Computed values

Within DFT-r2SCAN, NaCoAs (P4/nmm) (remark: the magnetic order is undecided) is found to have a maximum magnetic moment on an individual atom of 1.16 Bohr magnetons, a saturation magnetic polarisation Js of 0.00 T, an abs(P(EF)) of 0.00 % and an E(lowest non-FM order) − E(FM) of -1 meV per magnetic atom.
Hf24N23 (P31m) (wavelength: 633, thickness: 10) was studied in DFT-r2SCAN, where its lowest principal plasma energy equals 3.12 eV, its Ep,mid/Ep,max of the three principal plasma energies equals 1, its optical reflectance for 633 nm light equals 74 %, its negative of the ratio of the real to the imaginary part of the permittivity at 633 nm equals 1.20, its L* colour parameter equals 87 and its colour coordinate a* equals -1.
Within r2SCAN+DMFT at 600 K with a fixed double counting, CoMg (Fd-3m) (double counting: fixed, bands: r2scan, kelvin: 600) is found to have a resistivity change with the assumed scattering rate scaled by 0.1 of 71 %.
Within DFT-r2SCAN, Ta8Bi2O7 (I4/mmm) is found to have a ρ of 11.93 g/cc, a cohesive energy of the solid of 6.89 eV atom⁻¹ and an electronic DOS g(EF) of 0.303 per eV per atom.
Within r2SCAN+rVV10, Ga4Al2Sb5As (P3m1) is found to have a shear modulus of 35 GPa and an elastic modulus of 88 GPa.
A (111) slab of LaBaN4 (C2) was studied in DFT-r2SCAN, where its specific surface energy equals 0.59 J/m^2.
PbLa2Se4 (I-42d) was studied in HSEsol, where its E_f equals -1.82 eV atom⁻¹.
Mo4Hf3S14 (P312) was studied in DFT-HSE06, where its computed direct band gap equals 1.63 eV.
Within DFT-HSE06, MgNb6O16 (P1) (temperature: 300) is found to have a κL along the highest-κL direction (BTE, HSE06, 300 K) of 4.12 W/m·K, a HSE06-BTE average κ_lat at 300 K with no isotope scattering of 3.74 W/m·K, a four-phonon scattering fraction for heat-carrying phonons at 300 K (BTE, HSE06) of 6.4 %, a κ-weighted median phonon MFP (HSE06, BTE, 300 K) of 14.3 nm, a lattice thermal conductivity κa at 300 K (Boltzmann transport, HSE06 hybrid functional) of 4.09 W/m·K and a lattice thermal conductivity κb at 300 K from HSE06 BTE calculations of 3.89 W/m·K.
Ba5O3Se2 (Immm) was studied in r2SCAN+rVV10, where its mean atomic volume equals 27.3 A^3/atom.
Within DFT-r2SCAN, WMgCaBaN4 (P-1) is found to have a net magnetization of 0.00 μB/atom.
Within r2SCAN+D4, a (0001) slab of HfSc2C2 (P-3m1) is found to have a specific surface energy of 1.17 J/m^2.